DFT results

[DFT (r2SCAN)] PtCr3N (P-1): density = 10.01 g/cm3, E_hull (compound itself excluded from the hull) = 235 meV atom⁻¹, cohesive energy of the solid = 4.49 eV/atom, total DOS at the Fermi energy = 0.56 per eV per atom
[r2SCAN+rVV10] CdSnBi2 (I-42d), (116) surface: surface formation energy = 0.45 J/m2
[HSE06, as a correction to r2SCAN+rVV10] RbLiO (P4/nmm), (001) surface: ionization energy (HSE06) = 1.47 eV, E_vac − EC (HSE06) = -1.83 eV
[DFT (r2SCAN)] NaAg3Ge2O6 (C2/m): cell volume per atom = 12.1 Å3/atom